formula; space group; functional; remark; electron effective mass [electron masses]
ordered Sc0.2Al0.4Ga0.4N; R3m, no. 160; r2SCAN+D3(BJ); doubtful; 1.67
cesium beryllium chloride CsBe2Cl5; C2, no. 5; HSE06; -; 0.43
ordered Mg0.5Cd0.25Zn0.25Te; I-4, no. 82; r2SCAN; -; 0.16
Al3P2Bi; P-4m2, no. 115; r2SCAN; -; 0.41
TiSi3C4; P-4m2, no. 115; GFN1-xTB (tight binding); doubtful; 4.82
CdZnAlIn3O8; R3m; optPBE-vdW; -; 0.20
InAl7N5AsP2; Pm, no. 6; HSE06; -; 0.28
ScCuSSe; C2/m, no. 12; N12; -; 0.77
ordered Cs0.25K0.75H; I4/mmm, no. 139; LDA; -; 0.48
Cd4Sb3AsBr4; Cm, no. 8; HSE06+D3(BJ); -; 0.19
rubidium copper selenide RbCuSe; I4/mmm, no. 139; PBEsol; -; 0.49
Ag2MgSiO4; C2/m, no. 12; PBEsol+D3(BJ); -; 0.40